DFT results

r²SCAN+rVV10 run on hydroxylated monoclinic ZrO2(-111), with 4.5 bridging OH per nm², surface Zr atom (bonded to 6 O; 1.3 Å below the adsorbate-free surface's top heavy atom) beside intact adsorbed AlMe2Cl, coverage 0.75 per nm² (remark: partly dissociated, with a bond stretched by over 18%; a bond of the surface opens) finished: shortest bond length Zr-O = 2.00 Å, longest bond length Zr-O = 2.33 Å